First-principles data

We ran DFT-PBE on trigonal HfSe10Ti4 [#164] (-1.6% biaxial strain in the (0001) plane) and found that its calculated bandgap is 0.00 eV.
We ran PET-OMAD-S (machine-learned potential) on rhombohedral AsIn4P3 [#160] and found that its average volume per atom is 26.1 Å3/atom.
When trigonal AgCoCu [#156] is calculated with EAM (force field), the average volume per atom is 13.7 Å3/atom.
We ran GFN1-xTB (tight binding) on trigonal CSi [#156] (-3% biaxial strain in the (10-10) plane) and found that its hole effective mass (harmonic mean over directions) is 0.828 mₑ, its energy relative to the unstrained structure is 30.09 meV atom⁻¹ and its half-trace of the in-plane stress tensor (compression negative) is -14.69 GPa. In experiments on unstrained CSi (6H, P63mc), the hole mass is 1 m_e (single overall value).
When tetragonal MnO6Sr2Ti [#123] (P4/mmm order with 33% unlike pairs) is calculated with DFT-PBE, the largest local spin magnetic moment μ_spin is 2.505 μ_B.
When trigonal Cd2Cu3MgO6 [#156] is calculated with MACE-MPA-0 (machine-learned potential), the average volume per atom is 13.1 Å3/atom.
When trigonal S [#152] is calculated with PBE+D3, the bulk modulus B is 14 GPa. As measured, S (orthorhombic, Fddd) has a bulk modulus of 7.7 GPa.
When monoclinic Pt2Si4TiZr [#6] (+1.5% biaxial strain in the (010) plane) is calculated with DFT-PBE, the DOS near E_F (about ±0.2 eV) is 0.360 states/eV per atom, the energy relative to the unstrained structure is 3.513 meV atom⁻¹ and the half-trace of the in-plane stress tensor (compression negative) is 2.490 GPa.